DFT results

Calculations on GeCO4 in P21 with PBEsol yield a calculated lowest direct band-gap energy E_dir of 3.808 eV. Calculations on NiAl3 intermetallic in R-3m with PBE yield a mean atomic volume of 15 Å³ per atom. With PBE, we obtain for the iron nickel nitride Fe2Ni2N in Cmmm a magnetization M of 1.0 Bohr magnetons per atom. With r2SCAN, we obtain for AlBN2 in Pmm2 (at p = 1.5 GPa) a direction-averaged hole mass mh (harmonic mean) of 1.400 mₑ.